DFT results

LDA run on TiSiC2 (P-4m2) (remark: doubtful: the gap is so narrow that the bands may be inverted) finished: CBM effective mass = 0.45 m₀